We ran r²SCAN+U+rVV10 on NaCu<sub>2</sub>HgCl<sub>6</sub> (No. 15) and found that its calculated whole band gap of the insulating spin is 2.65 eV.
We ran r²SCAN+rVV10 on CaEu<sub>2</sub>Te<sub>3</sub> (No. 164) and found that its calculated whole band gap of the insulating spin is 1.90 eV.
When Li<sub>2</sub>V<sub>6</sub>O<sub>13</sub> (No. 12) is calculated with r²SCAN+U, the calculated whole band gap of the insulating spin is 3.90 eV.
When UHf2Se6 (C2/m) is calculated with r²SCAN+rVV10, the calculated whole band gap of the insulating spin is 1.31 eV.
We ran DFT (r2SCAN) on BaY<sub>3</sub>(BO<sub>3</sub>)<sub>4</sub> (No. 155) and found that its calculated whole band gap of the insulating spin is 5.67 eV.
We ran r²SCAN+rVV10 on Rb<sub>2</sub>U<sub>2</sub>TiSe<sub>6</sub> (No. 12) and found that its calculated whole band gap of the insulating spin is 2.53 eV.
We ran r²SCAN+rVV10 on Cs2Cu2VTe4 (C222) and found that its calculated whole band gap of the insulating spin is 1.30 eV.
We ran r²SCAN+U+rVV10 on LiV<sub>2</sub>Br<sub>6</sub> (No. 162) and found that its calculated whole band gap of the insulating spin is 4.06 eV.
We ran DFT (r2SCAN) on Np<sub>2</sub>AsN<sub>2</sub> (No. 164) and found that its calculated whole band gap of the insulating spin is 1.10 eV.
We ran r²SCAN+rVV10 on NaPu₅Br₁₂ (#12) and found that its calculated whole band gap of the insulating spin is 5.08 eV.
When Rb<sub>2</sub>YTe<sub>3</sub>O<sub>12</sub> (No. 166) is calculated with DFT (r2SCAN), the calculated whole band gap of the insulating spin is 2.60 eV.
We ran DFT (r2SCAN) on CaEu2ReO6 (P21/c) and found that its calculated whole band gap of the insulating spin is 3.40 eV.